Simulation summary

A C atom (in C8H24N4Ta; bonded to 3 H and N; one of 8 alike) of reacted Ta(NMe2)5 (split into C8H24N4Ta (on Ni and Si) and C2H6N (on Ni and Si)) on clean NiSi(010) (Pnma setting, b the shortest axis) (coverage 0.44 per nm²) was studied in PBEsol ΔSCF on r2SCAN+rVV10 geometries (remark: its lab check passed, but had no case like this; the thin slab distorts; the surface is metastable, as it has a lower form; other products may be lower; a charge-transfer final state, so the main line may lie higher), where its BE(C 1s) relative to the Fermi edge with single-line experimental calibration equals 286.33 eV.

Within r2SCAN ΔSCF on r2SCAN+rVV10 geometries, a C atom (bonded to O and 2 C, and to Pd of the surface; C-O 1.35 Å, C-C 1.43 to 1.52 Å, C-surface Pd 2.16 Å) of intact adsorbed hexafluoroacetylacetone (enol) on clean Pd(111) (coverage 0.95 per nm²) (remark: its lab check passed, but had no case like this) is found to have a BE(C 1s) relative to the Fermi edge with single-line experimental calibration of 285.93 eV.

Within HSE06 ΔSCF on r2SCAN+rVV10 geometries, a C atom (bonded to H and 2 C; one of 3 alike) of intact adsorbed pyridine on fluorinated wurtzite ZnO(10-10), with 11.9 F per nm² (coverage 0.75 per nm²) (remark: its lab check passed, but had no case like this; the surface is metastable, as it has a lower form; a bond of the surface opens) is found to have a C 1s core ionization energy (relative to the vacuum level of the surface with no adsorbate, calibrated using one experimental peak) of 291.90 eV.

A C atom (bonded to H and 2 O, and to O of the surface) of intact adsorbed HCOOH on clean (010) surface of β-Ga2O3 (coverage 0.73 per nm²) was studied in HSE06 ΔSCF on r2SCAN+rVV10 geometries (remark: its lab check passed, but had no case like this; the surface is metastable, as it has a lower form; at best metastable, as a reacted form is lower; a bond of the surface opens), where its C 1s core ionization energy (relative to the vacuum level of the surface with no adsorbate, calibrated using one experimental peak) equals 294.90 eV.

Within r2SCAN ΔSCF on r2SCAN+rVV10 geometries, a C atom (in a molecule with no bond to the surface; bonded to H, 2 C and Hf; one of 5 alike) of intact adsorbed HfCp(NMe2)3 on α-cristobalite SiO2(101) surface with 2.4 OSi(CH3)3 and 2.4 OH groups per nm² (coverage 0.61 per nm²) (remark: its lab check passed, but had no case like this; one of several forms of this termination) is found to have a C 1s core ionization energy (relative to the vacuum level of the surface with no adsorbate, calibrated using one experimental peak) of 289.19 eV.

A C atom (bonded to 2 H, C and S; one of 2 alike) of intact adsorbed Et2S on bare Cu(111) (coverage 1.14 per nm²) was studied in r2SCAN ΔSCF on r2SCAN+rVV10 geometries (remark: its lab check passed, but had no case like this), where its BE(C 1s) relative to the Fermi edge with single-line experimental calibration equals 285.44 eV.

A C atom (bonded to 2 C and O) of intact adsorbed phenol on clean NiAl(110) slab (coverage 1.08 per nm²) was studied in r2SCAN ΔSCF on r2SCAN+rVV10 geometries (remark: its lab check passed, but had no case like this), where its BE(C 1s) relative to the Fermi edge with single-line experimental calibration equals 286.37 eV.

Within r2SCAN ΔSCF on r2SCAN+rVV10 geometries, a C atom (in C14H17Ru; bonded to 2 H and 2 C; one of 2 alike) of reacted Ru(EtCp)2 (split into C14H17Ru (on Ta) and H (on Ta)) on clean Ta(110) (coverage 0.81 per nm²) (remark: its lab check passed, but had no case like this; other products may be lower; a charge-transfer final state, so the main line may lie higher) is found to have a BE(C 1s) relative to the Fermi edge with single-line experimental calibration of 285.26 eV.

Within RPBE ΔSCF on r2SCAN+rVV10 geometries, a C atom (in C2H4; bonded to 2 H and C, and to 2 W of the surface) of the adsorbed product of the step Et* → CH2=CH2* + H* (earlier: Et is adsorbed alone) on bare W(110) (coverage 0.88 per nm²) (remark: its lab check passed, but had no case like this; the product may have lower forms) is found to have a BE(C 1s) relative to the Fermi edge with single-line experimental calibration of 284.21 eV.

Within r2SCAN ΔSCF on r2SCAN+rVV10 geometries, a C atom (bonded to F, and to N and 2 Ti of the surface) of intact adsorbed CF on clean TiN(100) slab (coverage 0.86 per nm²) (remark: its lab check passed, but had no case like this; at best metastable, as a reacted form is lower) is found to have a BE(C 1s) relative to the Fermi edge with single-line experimental calibration of 284.97 eV.

A C atom (in C8H19N2Si; bonded to N and 3 C; one of 2 alike) of reacted SiH2(NHtBu)2 (split into C8H19N2Si (on N and Si), H (on Si) and 2 × H (on N)) on clean (0001) surface of β-Si3N4 (coverage 0.67 per nm²) was studied in PBEsol ΔSCF on r2SCAN+rVV10 geometries (remark: its lab check passed, but had no case like this; the surface is metastable, as it has a lower form; other products may be lower), where its C 1s core ionization energy (relative to the vacuum level of the surface with no adsorbate, calibrated using one experimental peak) equals 291.61 eV.

Within HSE06 ΔSCF on r2SCAN+rVV10 geometries, a C atom (in C3H9Si; bonded to 3 H and Si; C-Si 1.88 Å) of reacted SiHMe3 (split into C3H9Si (on Hf and O) and H (on Hf)) on HfO2(001) (monoclinic, clean surface) (coverage 0.95 per nm²) (remark: its lab check passed, but had no case like this; the surface is metastable, as it has a lower form; other products may be lower) is found to have a C 1s core ionization energy (relative to the vacuum level of the surface with no adsorbate, calibrated using one experimental peak) of 290.01 eV.

A C atom (bonded to O and Co, and to Rh of the surface; one of 4 alike) of intact adsorbed dicobalt hexacarbonyl tert-butylacetylene on bare Rh(111) (coverage 1.01 per nm²) was studied in r2SCAN ΔSCF on r2SCAN+rVV10 geometries (remark: its lab check passed, but had no case like this; partly dissociated, with a bond stretched by over 18%; at best metastable, as a reacted form is lower), where its BE(C 1s) relative to the Fermi edge with single-line experimental calibration equals 285.43 eV.

A C atom (in C3H9Si; bonded to 3 H and Si; C-Si 1.88 Å) of reacted SiMe3Cl (split into C3H9Si (on O) and Cl (on Y)) on surface-hydroxylated bixbyite-structured Y2O3(111) bearing 3.1 bridge-bonded OH per nm² (coverage 0.52 per nm²) was studied in r2SCAN ΔSCF on r2SCAN+rVV10 geometries (remark: its lab check passed, but had no case like this; other products may be lower), where its C 1s core ionization energy (relative to the vacuum level of the surface with no adsorbate, calibrated using one experimental peak) equals 288.64 eV.

A C atom (in C4H10Ga; bonded to 2 H, C and Ga; one of 2 alike) of reacted GaEt3 (split into C4H10Ga (on Al) and C2H5 (on Al)) on clean Al(111) (coverage 0.91 per nm²) was studied in RPBE ΔSCF on r2SCAN+rVV10 geometries (remark: its lab check passed, but had no case like this; other products may be lower), where its BE(C 1s) relative to the Fermi edge with single-line experimental calibration equals 283.60 eV.

Within HSE06 ΔSCF on r2SCAN+rVV10 geometries, a surface C atom (bonded to 3 C, and to Si of the adsorbate; 0.2 Å above the adsorbate-free surface's top heavy atom) beside reacted SiMe3(NMe2) (split into C4H12NSi (on C) and CH3 (on C)) on bare (100) face of diamond, reconstructed 2×1 with symmetric dimers (coverage 0.99 per nm²) (remark: its lab check passed, but had no case like this; other products may be lower) is found to have a C 1s core ionization energy (relative to the vacuum level of the surface with no adsorbate, calibrated using one experimental peak) of 290.27 eV and an EB(C 1s) − EB(substrate C 1s) of -0.73 eV.